{"compound": "HfSnS4", "space_group": "P-3m1", "method": "PBE+D3(BJ)", "volume [Å³/atom]": 22.0}
{"compound": "SnSSe", "space_group": "Cm", "system": "biaxial ε∥ = +2%, (001) plane", "method": "PBE+D3(BJ)", "volume [Å³/atom]": 24.7}
{"compound": "LiBiTi2O6", "space_group": "Pmm2", "system": "uniaxial strain ∥ [100]: +1.2%", "method": "DFT-PBE", "volume [Å³/atom]": 13.8}
{"compound": "WMoO6", "space_group": "Cmm2", "system": "uniaxial strain ∥ [010]: +1%", "method": "SevenNet-l3i5 (machine-learned potential)", "volume [Å³/atom]": 14.6}